Relaxed structures from a DFT study of interstitial C at the 90° Shockley partial in Ge (Fd-3m)

They can include metastable forms and reference structures, such as a clean host or a free molecule. Learned potentials proposed many of the starting structures, and made any amorphous part.

The defect in the dipole's cell (CGe576, charge -2), relaxed in r2SCAN:
577
Lattice="19.6782 -19.7375 0.0104 21.9969 19.7375 -0.0297 0 0 16.0607" pbc="T T T"
Ge 20.501 -16.86 0.023
Ge 22.782 -16.027 0.017
Ge 15.741 -13.555 0.017
Ge 22.689 -13.573 0.011
Ge 18.057 -12.735 0.016
Ge 24.965 -12.715 0.004
Ge 11.009 -10.299 0.018
Ge 18.023 -10.267 0.01
Ge 24.928 -10.28 -0.001
Ge 20.342 -9.453 0.005
Ge 20.368 -6.991 0.004
Ge 29.528 -6.318 -0.001
Ge 15.731 -6.155 0.001
Ge 22.688 -6.173 -0.002
Ge 8.609 -6.146 0.011
Ge 29.558 -3.92 0.001
Ge 8.524 -3.67 0
Ge 15.833 -3.686 0
Ge 22.789 -3.713 -0.004
Ge 36.262 -3.728 0.024
Ge 3.819 -2.881 0.026
Ge 18.206 -2.877 -0.001
Ge 18.523 -0.425 0.007
Ge 38.198 -0.418 0.038
Ge 1.127 0.412 0.046
Ge 20.859 0.414 -0.008
Ge 28.215 2.725 -0.012
Ge 7.676 2.914 -0.004
Ge 21.163 2.868 -0.001
Ge 35.519 2.864 0.014
Ge 14.361 3.017 0.014
Ge 23.515 3.692 -0.001
Ge 37.829 3.713 -0.002
Ge 16.664 3.766 -0.001
Ge 30.676 6.004 0.023
Ge 16.723 6.203 -0.001
Ge 23.62 6.156 -0.002
Ge 33.007 6.933 -0.002
Ge 19.028 7.011 -0.005
Ge 25.966 6.963 0.003
Ge 25.985 9.434 -0.001
Ge 19.042 9.461 -0.002
Ge 28.321 10.248 0.009
Ge 14.449 10.272 0.009
Ge 21.347 10.285 -0.008
Ge 14.404 12.71 0.031
Ge 21.304 12.744 -0.006
Ge 28.289 12.729 -0.003
Ge 16.682 13.559 0.001
Ge 23.612 13.563 -0.008
Ge 23.511 16.024 -0.005
Ge 18.852 16.857 0.004
Ge 3.493 -0.417 0.09
Ge 7.949 0.446 0.076
Ge 35.827 0.392 0.064
Ge 30.673 3.467 0.062
Ge 13.921 0.64 0.273
Ge 11.603 0.649 1.308
C 30.629 -0.147 1.407
Ge 28.832 -0.582 1.85
Ge 11.045 3.001 1.842
Ge 12.196 -6.081 1.944
Ge 12.231 -3.577 1.876
Ge 8.718 7.065 1.934
Ge 17.045 -16.845 2.033
Ge 19.339 -16.015 2.031
Ge 19.234 -13.559 2.023
Ge 26.126 -13.531 1.998
Ge 14.555 -12.731 2.027
Ge 21.534 -12.741 2.017
Ge 14.53 -10.254 2.014
Ge 21.493 -10.287 2.012
Ge 28.375 -10.251 1.975
Ge 23.791 -9.462 2.009
Ge 30.695 -9.505 1.999
Ge 9.841 -9.438 2.028
Ge 16.861 -9.436 2.021
Ge 30.672 -7.092 2.002
Ge 16.885 -6.964 2.022
Ge 23.808 -7.018 2.006
Ge 9.842 -6.928 2.014
Ge 19.225 -6.159 2.015
Ge 26.109 -6.22 1.989
Ge 32.923 -6.185 2.041
Ge 26.186 -3.784 1.985
Ge 5.028 -3.692 2.037
Ge 19.328 -3.696 2.02
Ge 28.479 -3.013 1.986
Ge 21.673 -2.873 2.006
Ge 35.12 -2.874 2.032
Ge 7.35 -2.829 2.046
Ge 14.676 -2.816 1.986
Ge 34.534 -0.455 2.024
Ge 21.941 -0.417 2.016
Ge 17.49 0.422 2.037
Ge 24.297 0.403 1.971
Ge 39.362 0.428 2.002
Ge 4.265 2.884 2.019
Ge 17.724 2.88 2.01
Ge 24.672 2.852 1.998
Ge 27.075 3.634 1.987
Ge 20.047 3.706 2.007
Ge 34.307 3.683 2.029
Ge 6.511 3.765 1.982
Ge 13.276 3.897 1.994
Ge 27.142 6.114 2.001
Ge 20.15 6.165 2.002
Ge 34.231 6.153 2.006
Ge 13.302 6.302 2.004
Ge 29.512 6.894 2.025
Ge 15.609 7.041 2.005
Ge 22.472 6.992 2.001
Ge 29.516 9.406 2.011
Ge 15.604 9.471 2.008
Ge 22.499 9.455 2.001
Ge 17.895 10.295 2.001
Ge 24.823 10.276 2.002
Ge 17.845 12.742 2.001
Ge 24.79 12.744 2.002
Ge 20.137 13.566 2
Ge 27.112 13.575 2.003
Ge 20.029 16.019 1.998
Ge 22.314 16.849 1.998
Ge 22.007 19.313 2.008
Ge 32.869 -3.73 2.067
Ge 15.175 -0.385 2.082
Ge 4.667 0.432 2.096
Ge 31.975 2.801 2.111
Ge 7.082 -0.358 2.201
Ge 32.017 0.366 2.554
Ge 11.74 -0.358 3.611
Ge 11.127 -2.765 3.911
Ge 25.438 -0.439 3.948
Ge 27.797 0.339 3.873
Ge 35.876 0.403 3.908
Ge 9.889 3.853 3.863
Ge 9.876 6.276 3.918
Ge 20.514 -16.85 4.039
Ge 22.793 -16.012 4.036
Ge 15.752 -13.556 4.033
Ge 22.693 -13.561 4.026
Ge 18.066 -12.733 4.032
Ge 24.98 -12.731 4.017
Ge 11.012 -10.292 4.035
Ge 18.031 -10.269 4.025
Ge 24.939 -10.288 4.012
Ge 20.349 -9.453 4.021
Ge 27.232 -9.467 3.993
Ge 13.34 -9.417 4.014
Ge 20.378 -6.991 4.018
Ge 27.231 -7.041 4
Ge 13.351 -6.916 3.989
Ge 29.541 -6.304 4.004
Ge 22.696 -6.165 4.013
Ge 8.679 -6.057 4.032
Ge 15.713 -6.124 4.028
Ge 29.545 -3.901 3.991
Ge 22.803 -3.706 4.008
Ge 36.285 -3.731 4.017
Ge 15.786 -3.645 4.035
Ge 8.665 -3.535 4.026
Ge 3.792 -2.889 4.034
Ge 18.179 -2.861 4.029
Ge 25.127 -2.893 3.989
Ge 3.468 -0.424 4.043
Ge 38.236 -0.412 3.988
Ge 1.139 0.423 4.024
Ge 20.848 0.419 4.044
Ge 28.236 2.786 4
Ge 14.298 2.906 3.978
Ge 21.171 2.872 4.013
Ge 35.549 2.868 4.018
Ge 7.624 3.014 4.016
Ge 16.611 3.711 4.012
Ge 23.524 3.697 3.999
Ge 37.852 3.717 4.017
Ge 16.702 6.165 4.008
Ge 23.628 6.164 4.004
Ge 33.016 6.943 4.018
Ge 19.011 6.989 4.007
Ge 25.976 6.974 3.999
Ge 12.166 7.067 4.011
Ge 19.032 9.443 4.002
Ge 12.155 9.484 4.015
Ge 26.004 9.454 4.005
Ge 14.455 10.281 4.009
Ge 21.338 10.272 4.008
Ge 28.344 10.286 4.006
Ge 14.417 12.716 4.011
Ge 21.296 12.731 4.005
Ge 28.336 12.785 4.004
Ge 16.696 13.558 4.008
Ge 23.601 13.554 4.006
Ge 23.492 16.013 4.003
Ge 18.871 16.86 4.002
Ge 31.76 -2.962 4.138
Ge 18.485 -0.408 4.093
Ge 14.036 0.444 4.063
Ge 30.69 3.531 4.101
Ge 30.676 6.047 4.059
Ge 8.05 0.625 4.304
Ge 31.276 -0.605 4.763
Ge 10.358 0.639 5.347
Ge 28.945 -0.616 5.775
Ge 10.925 2.98 5.87
Ge 19.237 -13.56 6.043
Ge 26.126 -13.513 6.039
Ge 14.562 -12.731 6.037
Ge 21.538 -12.737 6.037
Ge 14.531 -10.255 6.019
Ge 21.499 -10.279 6.031
Ge 28.387 -10.259 5.994
Ge 23.801 -9.452 6.02
Ge 30.687 -9.461 6.028
Ge 9.837 -9.439 6.04
Ge 16.863 -9.44 6.029
Ge 16.892 -6.971 6.024
Ge 23.821 -7.003 6.02
Ge 30.68 -7.04 6.031
Ge 9.839 -6.935 6.038
Ge 19.232 -6.162 6.024
Ge 26.126 -6.195 6.009
Ge 12.188 -6.087 6.013
Ge 26.191 -3.755 6.008
Ge 5.008 -3.714 6.031
Ge 19.343 -3.7 6.021
Ge 12.216 -3.585 5.988
Ge 28.499 -3.005 5.986
Ge 21.691 -2.871 6.016
Ge 35.163 -2.898 6.026
Ge 7.31 -2.824 6.021
Ge 22.008 -0.419 6.014
Ge 34.963 -0.419 5.991
Ge 24.357 0.406 5.973
Ge 39.383 0.422 5.996
Ge 4.271 2.897 6.034
Ge 17.711 2.873 6.024
Ge 24.666 2.862 6.003
Ge 13.237 3.739 5.995
Ge 20.044 3.7 6.017
Ge 27.053 3.655 5.99
Ge 34.333 3.676 6.042
Ge 6.522 3.79 6.045
Ge 27.127 6.132 6.008
Ge 13.273 6.183 6
Ge 20.147 6.163 6.015
Ge 34.241 6.15 6.023
Ge 29.482 6.948 6.026
Ge 8.735 7.046 5.953
Ge 15.576 6.998 6.009
Ge 22.474 6.982 6.013
Ge 15.589 9.441 6.009
Ge 22.498 9.446 6.013
Ge 29.502 9.44 6.019
Ge 17.89 10.262 6.008
Ge 24.821 10.264 6.013
Ge 17.853 12.708 6
Ge 24.783 12.731 6.011
Ge 20.138 13.56 6.01
Ge 27.102 13.557 6.01
Ge 20.042 16.018 6.006
Ge 22.328 16.852 6.014
Ge 22.055 19.323 6.014
Ge 17.044 -16.852 6.058
Ge 19.34 -16.021 6.053
Ge 32.976 -6.25 6.051
Ge 32.94 -3.826 6.077
Ge 14.628 -2.813 6.068
Ge 6.799 -0.386 6.131
Ge 4.496 0.429 6.076
Ge 17.316 0.43 6.101
Ge 32.021 2.779 6.133
Ge 14.891 -0.346 6.206
Ge 32.682 0.37 6.442
Ge 10.221 -0.391 7.625
Ge 10.843 -2.803 7.919
Ge 27.909 0.335 7.868
Ge 9.891 3.838 7.911
Ge 22.703 -13.557 8.044
Ge 24.98 -12.691 8.038
Ge 11.008 -10.294 8.05
Ge 18.025 -10.265 8.043
Ge 24.952 -10.248 8.031
Ge 13.344 -9.45 8.028
Ge 20.347 -9.446 8.038
Ge 27.253 -9.429 8.002
Ge 13.375 -6.962 8.003
Ge 20.376 -6.983 8.036
Ge 27.272 -6.988 8.015
Ge 15.73 -6.155 8.033
Ge 22.7 -6.158 8.029
Ge 29.58 -6.187 8.033
Ge 8.605 -6.143 8.042
Ge 36.318 -3.787 8.004
Ge 8.519 -3.668 8.032
Ge 15.834 -3.685 8.032
Ge 22.808 -3.696 8.029
Ge 29.614 -3.738 8.037
Ge 18.208 -2.875 8.029
Ge 25.14 -2.874 8.017
Ge 18.541 -0.423 8.034
Ge 25.501 -0.426 7.957
Ge 38.35 -0.429 8.027
Ge 20.888 0.415 8.016
Ge 36.045 0.375 8.005
Ge 28.214 2.8 7.986
Ge 7.674 2.914 8.027
Ge 21.171 2.87 8.024
Ge 14.362 3.013 8.042
Ge 30.63 3.59 8.042
Ge 23.527 3.687 8.019
Ge 37.836 3.71 8.042
Ge 16.663 3.767 8.024
Ge 30.652 6.089 8.027
Ge 16.723 6.205 8.019
Ge 23.622 6.152 8.022
Ge 9.868 6.259 7.961
Ge 33.002 6.938 8.023
Ge 12.168 7.032 8.001
Ge 19.029 7.013 8.022
Ge 25.967 6.957 8.023
Ge 25.984 9.431 8.023
Ge 12.161 9.451 8.003
Ge 19.043 9.463 8.022
Ge 14.463 10.245 8.024
Ge 21.349 10.283 8.021
Ge 28.316 10.254 8.031
Ge 14.436 12.672 8.039
Ge 21.305 12.741 8.02
Ge 28.284 12.733 8.024
Ge 16.716 13.514 8.008
Ge 23.613 13.562 8.022
Ge 23.511 16.022 8.024
Ge 18.892 16.839 8.019
Ge 20.517 -16.853 8.061
Ge 22.795 -16.016 8.053
Ge 15.742 -13.561 8.051
Ge 18.06 -12.733 8.05
Ge 31.933 -2.99 8.134
Ge 3.82 -2.883 8.057
Ge 3.501 -0.417 8.127
Ge 1.144 0.417 8.089
Ge 7.941 0.445 8.109
Ge 35.536 2.82 8.053
Ge 13.915 0.638 8.302
Ge 32.526 -0.652 8.656
Ge 11.6 0.647 9.337
Ge 34.777 -0.635 9.826
Ge 12.23 -3.575 9.905
Ge 11.045 2.999 9.871
Ge 26.128 -13.531 10.029
Ge 21.541 -12.73 10.048
Ge 14.502 -10.296 10.044
Ge 21.506 -10.272 10.041
Ge 28.377 -10.252 10.005
Ge 30.691 -9.503 10.018
Ge 23.808 -9.436 10.039
Ge 30.681 -7.086 10.02
Ge 23.836 -6.983 10.036
Ge 9.839 -6.925 10.043
Ge 19.219 -6.166 10.045
Ge 26.145 -6.162 10.024
Ge 12.193 -6.08 9.975
Ge 19.329 -3.698 10.048
Ge 26.241 -3.708 10.028
Ge 35.223 -3.028 10.038
Ge 21.678 -2.871 10.036
Ge 14.675 -2.814 10.015
Ge 21.987 -0.417 10.033
Ge 28.775 -0.432 9.999
Ge 24.375 0.396 10
Ge 17.727 2.886 10.037
Ge 24.675 2.852 10.026
Ge 34.174 3.529 10.038
Ge 27.071 3.628 10.029
Ge 20.053 3.708 10.035
Ge 6.513 3.764 10.014
Ge 13.276 3.892 10.022
Ge 27.136 6.115 10.027
Ge 34.163 6.052 10.028
Ge 20.15 6.168 10.032
Ge 13.305 6.295 10.03
Ge 15.614 7.029 10.03
Ge 22.476 6.988 10.031
Ge 8.718 7.064 9.963
Ge 29.506 9.425 10.038
Ge 15.614 9.453 10.032
Ge 22.498 9.453 10.033
Ge 17.902 10.285 10.033
Ge 24.824 10.269 10.032
Ge 17.857 12.73 10.034
Ge 24.787 12.739 10.034
Ge 20.145 13.558 10.032
Ge 27.11 13.57 10.037
Ge 20.039 16.009 10.032
Ge 22.32 16.846 10.032
Ge 17.052 -16.853 10.069
Ge 19.344 -16.014 10.066
Ge 19.24 -13.556 10.054
Ge 14.506 -12.793 10.054
Ge 16.841 -9.461 10.051
Ge 9.836 -9.434 10.057
Ge 16.875 -6.981 10.052
Ge 32.978 -6.32 10.081
Ge 32.975 -3.911 10.114
Ge 5.023 -3.696 10.072
Ge 28.555 -2.902 10.055
Ge 7.345 -2.831 10.079
Ge 15.178 -0.384 10.106
Ge 4.661 0.43 10.139
Ge 17.492 0.427 10.056
Ge 39.376 0.419 10.057
Ge 31.707 2.774 10.109
Ge 4.269 2.883 10.053
Ge 29.494 6.925 10.054
Ge 22.019 19.311 10.054
Ge 7.077 -0.36 10.237
Ge 31.088 0.37 10.256
Ge 11.742 -0.358 11.64
Ge 11.126 -2.765 11.941
Ge 35.758 0.342 11.933
Ge 9.889 3.848 11.892
Ge 9.875 6.269 11.945
Ge 24.979 -12.731 12.046
Ge 24.94 -10.286 12.041
Ge 20.343 -9.459 12.048
Ge 27.231 -9.465 12.019
Ge 13.333 -9.425 12.041
Ge 20.377 -6.996 12.045
Ge 27.234 -7.036 12.029
Ge 13.348 -6.921 12.016
Ge 29.544 -6.302 12.02
Ge 22.696 -6.163 12.041
Ge 29.587 -3.894 12.032
Ge 22.805 -3.704 12.037
Ge 25.127 -2.875 12.032
Ge 25.429 -0.423 12.048
Ge 38.17 -0.432 12.003
Ge 35.482 2.821 12.028
Ge 14.3 2.907 12.008
Ge 21.174 2.871 12.042
Ge 7.625 3.009 12.047
Ge 16.614 3.713 12.043
Ge 23.53 3.691 12.036
Ge 37.804 3.682 12.03
Ge 16.703 6.168 12.043
Ge 23.631 6.16 12.037
Ge 33 6.929 12.043
Ge 19.012 6.991 12.041
Ge 25.981 6.965 12.039
Ge 12.164 7.059 12.033
Ge 19.03 9.447 12.044
Ge 26.004 9.447 12.038
Ge 12.155 9.473 12.033
Ge 14.47 10.226 12.046
Ge 21.337 10.272 12.043
Ge 28.345 10.279 12.049
Ge 21.293 12.731 12.045
Ge 28.335 12.779 12.04
Ge 23.598 13.551 12.041
Ge 23.487 16.01 12.042
Ge 18.885 16.851 12.041
Ge 20.514 -16.854 12.073
Ge 22.793 -16.014 12.068
Ge 15.728 -13.585 12.057
Ge 22.693 -13.563 12.055
Ge 18.048 -12.751 12.057
Ge 11.006 -10.301 12.058
Ge 18.022 -10.283 12.053
Ge 8.677 -6.059 12.064
Ge 15.71 -6.128 12.056
Ge 36.316 -3.768 12.084
Ge 15.785 -3.646 12.062
Ge 8.664 -3.537 12.056
Ge 31.838 -3.02 12.088
Ge 3.787 -2.892 12.071
Ge 18.178 -2.861 12.054
Ge 3.456 -0.428 12.088
Ge 18.488 -0.406 12.108
Ge 27.799 0.329 12.112
Ge 1.121 0.417 12.081
Ge 14.039 0.445 12.09
Ge 20.855 0.417 12.055
Ge 28.18 2.79 12.077
Ge 30.6 3.592 12.143
Ge 30.646 6.085 12.091
Ge 14.447 12.64 12.065
Ge 16.708 13.526 12.054
Ge 8.053 0.622 12.335
Ge 31.302 -0.653 12.437
Ge 10.363 0.638 13.377
Ge 10.927 2.98 13.901
Ge 14.528 -10.259 14.046
Ge 28.379 -10.275 14.018
Ge 23.794 -9.461 14.047
Ge 30.682 -9.487 14.044
Ge 30.666 -7.075 14.045
Ge 23.814 -7.011 14.048
Ge 26.116 -6.198 14.036
Ge 12.188 -6.09 14.041
Ge 26.189 -3.756 14.037
Ge 19.336 -3.704 14.047
Ge 12.217 -3.587 14.016
Ge 28.508 -3.059 14.041
Ge 21.68 -2.876 14.044
Ge 29.163 -0.709 13.985
Ge 21.962 -0.421 14.049
Ge 24.288 0.408 14.03
Ge 13.238 3.741 14.025
Ge 20.045 3.698 14.048
Ge 13.271 6.186 14.03
Ge 20.148 6.161 14.048
Ge 34.233 6.151 14.047
Ge 8.731 7.034 13.979
Ge 22.475 6.98 14.046
Ge 22.498 9.445 14.047
Ge 24.822 10.26 14.046
Ge 24.783 12.728 14.044
Ge 27.103 13.554 14.045
Ge 17.015 -16.861 14.075
Ge 19.319 -16.033 14.073
Ge 19.225 -13.571 14.068
Ge 26.122 -13.521 14.067
Ge 14.555 -12.736 14.062
Ge 21.528 -12.746 14.063
Ge 21.492 -10.288 14.058
Ge 9.838 -9.447 14.07
Ge 16.86 -9.444 14.057
Ge 16.889 -6.975 14.051
Ge 9.84 -6.941 14.066
Ge 32.965 -6.297 14.063
Ge 19.229 -6.166 14.051
Ge 32.917 -3.889 14.075
Ge 5.009 -3.716 14.064
Ge 35.125 -2.93 14.065
Ge 7.311 -2.827 14.053
Ge 14.63 -2.813 14.096
Ge 34.86 -0.465 14.056
Ge 4.5 0.426 14.108
Ge 17.319 0.43 14.125
Ge 39.276 0.404 14.05
Ge 31.985 2.802 14.096
Ge 4.27 2.893 14.064
Ge 17.711 2.875 14.055
Ge 24.655 2.858 14.054
Ge 27.044 3.656 14.077
Ge 34.304 3.68 14.06
Ge 6.52 3.784 14.074
Ge 27.126 6.129 14.06
Ge 29.487 6.926 14.096
Ge 15.577 6.994 14.052
Ge 15.588 9.436 14.066
Ge 29.505 9.424 14.066
Ge 17.886 10.268 14.055
Ge 17.843 12.718 14.065
Ge 20.13 13.565 14.052
Ge 20.03 16.025 14.061
Ge 22.316 16.852 14.054
Ge 21.987 19.317 14.057
Ge 6.803 -0.388 14.163
Ge 14.893 -0.345 14.232
Ge 32.589 0.405 14.185
Ge 31.101 -0.698 15.729
Ge 10.228 -0.391 15.655
Ge 10.847 -2.804 15.948
Ge 27.764 0.269 15.89
Ge 9.892 3.84 15.942
Ge 27.224 -9.477 16.026
Ge 27.221 -7.053 16.039
Ge 13.376 -6.963 16.031
Ge 31.799 -3.022 16.039
Ge 25.108 -2.893 16.046
Ge 25.395 -0.44 16.014
Ge 9.867 6.261 15.992
Ge 12.167 7.036 16.032
Ge 12.155 9.456 16.035
Ge 13.347 -9.449 16.057
